DFT results

1. triclinic ordered W₀.₅Mo₀.₅S₄ (space group P1, triclinic): r2SCAN+rVV10 (remark: without LO-TO splitting) top optical phonon 478 cm⁻¹
2. orthorhombic ZrSr₂O₄ (space group Pbca, orthorhombic): r²SCAN (remark: without LO-TO splitting) top optical phonon 781 cm⁻¹
3. rhombohedral Hf₃Cs₃Ge₃SbO₁₆ (space group R3m, rhombohedral): r2SCANh (remark: without LO-TO splitting) top optical phonon 883 cm⁻¹
4. monoclinic RuYO₄ (space group P2₁/c, monoclinic): r²SCAN (remark: without LO-TO splitting) top optical phonon 759 cm⁻¹